According to DFT-r2SCAN, Fe4Ir3Pd (No. 47) has a distance between the nearest iron and iridium atoms of 2.58 Å and a distance between the nearest iron and palladium atoms of 2.62 Å.

According to DFT-r2SCAN, W4Cr3 (No. 139) has a shortest Cr–Cr distance of 2.63 Å and a distance between the nearest tungsten and chromium atoms of 2.63 Å.

At the r²SCAN+rVV10 level, C8H6O6Pb (No. 2) shows a distance between the nearest hydrogen and oxygen atoms of 0.98 Å, a distance between the nearest hydrogen and carbon atoms of 1.08 Å, a distance between the nearest carbon and oxygen atoms of 1.25 Å, a shortest C–C distance of 1.39 Å and a distance between the nearest lead and oxygen atoms of 2.45 Å.

At the DFT-r2SCAN level, Sc6Co2Ag (Immm) shows a shortest Co–Co distance of 2.19 Å, a distance between the nearest scandium and cobalt atoms of 2.53 Å and a distance between the nearest scandium and silver atoms of 2.85 Å.

According to DFT-r2SCAN, Sr3Sn5 (No. 63) has a shortest Sn–Sn distance of 3.00 Å and a distance between the nearest strontium and tin atoms of 3.34 Å.

At the DFT-r2SCAN level, MgPtAl (Pnma) shows a distance between the nearest platinum and aluminum atoms of 2.51 Å and a distance between the nearest magnesium and platinum atoms of 2.81 Å.

At the r²SCAN+rVV10 level, C9H11Br2NO5 (P-1) shows a distance between the nearest hydrogen and oxygen atoms of 0.98 Å, a distance between the nearest carbon and hydrogen atoms of 1.09 Å, a distance between the nearest oxygen and nitrogen atoms of 1.21 Å, a distance between the nearest carbon and oxygen atoms of 1.22 Å, a shortest C–C distance of 1.51 Å and a distance between the nearest carbon and bromine atoms of 1.97 Å.

At the DFT-r2SCAN level, CuTa2O6 (No. 71) shows a distance between the nearest tantalum and oxygen atoms of 1.94 Å and a distance between the nearest copper and oxygen atoms of 1.96 Å.

According to DFT-r2SCAN, MgAl2Si6O16 (P1) has a distance between the nearest silicon and oxygen atoms of 1.57 Å, a distance between the nearest aluminum and oxygen atoms of 1.70 Å and a distance between the nearest magnesium and oxygen atoms of 2.01 Å.

According to DFT-r2SCAN, Nb3Rh2Pd (No. 123) has a distance between the nearest niobium and rhodium atoms of 2.76 Å and a shortest Pd–Pd distance of 2.83 Å.

According to r²SCAN+rVV10, LaRhBi2 (No. 15) has a distance between the nearest rhodium and bismuth atoms of 2.66 Å and a distance between the nearest lanthanum and rhodium atoms of 3.22 Å.

At the DFT-r2SCAN level, MoFe3Pt4 (No. 51) shows a distance between the nearest iron and platinum atoms of 2.67 Å, a shortest Pt–Pt distance of 2.69 Å and a distance between the nearest molybdenum and platinum atoms of 2.71 Å.

According to DFT-r2SCAN, Mn6AlGe (No. 123) has a distance between the nearest manganese and aluminum atoms of 2.65 Å, a distance between the nearest manganese and germanium atoms of 2.65 Å and a shortest Mn–Mn distance of 2.65 Å.

According to DFT-r2SCAN, BaPt2SnSb (P21/m) has a distance between the nearest platinum and antimony atoms of 2.69 Å, a distance between the nearest platinum and tin atoms of 2.71 Å and a distance between the nearest barium and platinum atoms of 3.30 Å.

According to r²SCAN+rVV10, Na2PbBiCl8 (No. 10) has a distance between the nearest bismuth and chlorine atoms of 2.65 Å, a distance between the nearest lead and chlorine atoms of 2.66 Å and a distance between the nearest sodium and chlorine atoms of 2.69 Å.

According to DFT-r2SCAN, TaV5Sn2 (P-4m2) has a shortest V–V distance of 2.46 Å, a distance between the nearest tantalum and vanadium atoms of 2.56 Å and a distance between the nearest vanadium and tin atoms of 2.78 Å.

According to r²SCAN+U+rVV10, Fe2HCl6 (No. 2) has a distance between the nearest hydrogen and chlorine atoms of 1.32 Å and a distance between the nearest iron and chlorine atoms of 2.14 Å.

At the DFT-r2SCAN level, YTiAs2 (R-3m) shows a distance between the nearest titanium and arsenic atoms of 2.64 Å and a distance between the nearest yttrium and arsenic atoms of 2.85 Å.

According to r²SCAN+rVV10, RbAg2VCl8 (No. 2) has a distance between the nearest vanadium and chlorine atoms of 2.24 Å, a distance between the nearest silver and chlorine atoms of 2.48 Å and a distance between the nearest rubidium and chlorine atoms of 3.25 Å.

According to DFT-r2SCAN, Ba3Zn3Si2 (No. 63) has a distance between the nearest zinc and silicon atoms of 2.50 Å, a distance between the nearest barium and zinc atoms of 3.28 Å and a distance between the nearest barium and silicon atoms of 3.39 Å.

According to DFT-r2SCAN, ScHf2As3 (No. 12) has a distance between the nearest hafnium and arsenic atoms of 2.70 Å and a distance between the nearest scandium and arsenic atoms of 2.72 Å.

According to r²SCAN+rVV10, CsSrNbSe4 (P21/m) has a distance between the nearest niobium and selenium atoms of 2.39 Å, a distance between the nearest strontium and selenium atoms of 3.15 Å and a distance between the nearest cesium and selenium atoms of 3.58 Å.

At the r²SCAN+rVV10 level, TlLaSiSe4 (No. 4) shows a distance between the nearest silicon and selenium atoms of 2.24 Å, a distance between the nearest lanthanum and selenium atoms of 3.02 Å and a distance between the nearest thallium and selenium atoms of 3.34 Å.

At the DFT-r2SCAN level, Zr2CoPdCu (No. 11) shows a shortest Co–Co distance of 2.37 Å, a distance between the nearest cobalt and copper atoms of 2.48 Å, a distance between the nearest zirconium and cobalt atoms of 2.62 Å and a distance between the nearest palladium and copper atoms of 2.68 Å.

At the DFT-r2SCAN level, BiMo2S2 (No. 11) shows a distance between the nearest molybdenum and sulfur atoms of 2.35 Å and a distance between the nearest bismuth and molybdenum atoms of 2.99 Å.

According to r²SCAN+rVV10, BiCuPdTe3 (P212121) has a distance between the nearest copper and tellurium atoms of 2.52 Å, a distance between the nearest palladium and tellurium atoms of 2.61 Å and a distance between the nearest bismuth and tellurium atoms of 3.01 Å.

According to DFT-r2SCAN, Mg2VSbO6 (No. 146) has a distance between the nearest antimony and oxygen atoms of 1.97 Å, a distance between the nearest vanadium and oxygen atoms of 1.99 Å and a distance between the nearest magnesium and oxygen atoms of 2.02 Å.

According to r²SCAN+rVV10, TlAgB2Br8 (No. 148) has a distance between the nearest boron and bromine atoms of 2.01 Å, a distance between the nearest silver and bromine atoms of 2.87 Å and a distance between the nearest thallium and bromine atoms of 3.56 Å.

At the r²SCAN+rVV10 level, NaCl-type TmBi shows a distance between the nearest thulium and bismuth atoms of 3.10 Å.

At the r²SCAN+rVV10 level, C30H24F8N4O8 (No. 2) shows a shortest C–C distance of 1.36 Å.

According to DFT-r2SCAN, TiPdCu2Zn (No. 11) has a shortest Cu–Cu distance of 2.56 Å, a distance between the nearest copper and zinc atoms of 2.57 Å, a distance between the nearest titanium and copper atoms of 2.60 Å and a distance between the nearest titanium and palladium atoms of 2.61 Å.

At the r²SCAN+rVV10 level, KTlIn2Cl4 (No. 10) shows a distance between the nearest potassium and chlorine atoms of 3.11 Å, a distance between the nearest indium and chlorine atoms of 3.15 Å and a distance between the nearest thallium and chlorine atoms of 3.17 Å.